* Mn2Am3Sb3O14 (space group R-3m): r2SCAN+U CBM effective mass 5.50 m₀
* Li₂CO₃ (space group P6₃/mcm, #193): DFT-r2SCAN CBM effective mass 1.40 m₀
* C4H14F6N8S2Si (space group P-1): r2SCAN+rVV10 CBM effective mass 2.70 m₀
* TlMgScCl6 (space group P-31c): r2SCAN+rVV10 CBM effective mass 5.90 m₀
* Na2Mn2VSe4 (space group C2/m): DFT-r2SCAN CBM effective mass 4.50 m₀
* C₁₄H₈N₂O₄ (space group Pc, #7): r2SCAN+rVV10 CBM effective mass 12.00 m₀
* Fe₂Sr₃Ge₃O₁₂ (space group Ia-3d, #230): r2SCAN+U CBM effective mass 6.30 m₀
* HgCu₂SiSeS₃ (space group Cm, #8): DFT-r2SCAN CBM effective mass 0.18 m₀